Calculated properties

zinc substituted for nickel at the (110) twin boundary in MnP-structured NiSi, substitutional at the most compressed Ni site, one solute per 0.68 nm² by r²SCAN (remark: not checked against measurements) → segregation energy relative to a substitutional site in bulk NiSi (negative = favorable segregation) -0.01 eV